DFT results

subsurface interstitial N under the Al-terminated NiAl(100) surface (the most weakly bound atom of an adsorbed layer of 10.6 N atoms/nm² (7 per cell), with the others left on the surface, most stable site 2.15 to 4.3 Å deep) was studied in rev-vdW-DF2, where its maximal host-lattice displacement u_max produced jointly by all N atoms in the cell equals 0.78 Å and its total host strain energy E_strain from all N atoms in the cell equals 2.46 eV.